crystal & case & method & remark & spin-up RA product [fΩ m²] & specific resistance of the spin-down channel [fΩ m²] \\
\hline
substitutional Mn on the Al site at the Σ5(210)[001] symmetric tilt grain boundary of CsCl-type RuAl & solute coverage of 2.51 nm⁻² & PBEsol + Landauer transport & the same calculation in r2SCAN missed its lab check on pure metals' clean boundaries; what a magnetic solute adds depends strongly on the functional; may not be converged & 3.76 & 3.80 \\